Q: What does PBEsol+DMFT give for titanium ditelluride (TiTe₂) in P6₃mc?
A: The max. long-lived d moment (PM state) is 0.121 μB, the max. d-shell μ_inst is 1.543 μB and the quasiparticle mass renormalisation is 1.155.

Task: estimate the PBEsol+DMFT result for HfZrTiNi₄As₃P in Pm ((001) in-plane biaxial strain of +1%).
Answer: max. long-lived d moment (PM state) 0.109 μB, max. d-shell μ_inst 1.619 μB and quasiparticle mass renormalisation 1.181